Computed values

At the HSE06 ΔSCF on r2SCAN+rVV10 geometries level, a surface Zn atom (bonded to 4 O; 1.3 Å below the adsorbate-free surface's top heavy atom; one of 2 alike) beside reacted acetylacetone (enol) (split into C5H7O2 (on Zn) and H (on O)) on hydroxylated wz-ZnO(0001) (5.6 μ-OH nm⁻²) (θ = 0.92 nm⁻²) (remark: the slab has an unscreened polarization field; the slab's own field lowers the top's lines by roughly 0.2 eV against the substrate's; other products may be lower) shows a core-level Zn 2p3/2 binding-energy shift (relative to the substrate's own line) of 0.53 eV.